Simulation summary

[r2SCAN] Ni3Co3S8 (R-3m): N(E_F) = 0.38 per eV per atom
[r2SCAN] Ag2Zn3 (R-3m): N(E_F) = 0.26 per eV per atom
[r2SCAN] Mg8PtBi2 (C2/m): N(E_F) = 0.27 per eV per atom
[r2SCAN] Sr2AuSi (Amm2): N(E_F) = 0.50 per eV per atom
[r2SCAN] CuAuO2 (I4122): N(E_F) = 0.36 per eV per atom
[r2SCAN] Pd₆CoV₂ (Fmmm): N(E_F) = 0.67 per eV per atom
[r2SCAN] Ga₄Co₃Hf₂ (Fmmm): N(E_F) = 0.53 per eV per atom
[r2SCAN] GaZn₄Ni₁₅ (P4/mmm): N(E_F) = 0.63 per eV per atom
[r2SCAN] ZnPt₃ (Cmmm): N(E_F) = 0.71 per eV per atom
[r2SCAN] PtMgCa₂O₆ (P2₁/c): N(E_F) = 0.35 per eV per atom
[r2SCAN] PdLaGeSi (Cmcm): N(E_F) = 0.37 per eV per atom
[r2SCAN] IrCr₄V₅ (P4/mmm): N(E_F) = 0.64 per eV per atom
[r2SCAN] Nb₃TiCa₃N₈ (R3̄m): N(E_F) = 0.17 per eV per atom
[r2SCAN+rVV10] Y₄As₃Te (Pmmm): N(E_F) = 0.23 per eV per atom
[r2SCAN] Sc₈P₃NSe₄ (R3̄m): N(E_F) = 0.39 per eV per atom
[r2SCAN] Zn₅TaZr₆ (Immm): N(E_F) = 0.96 per eV per atom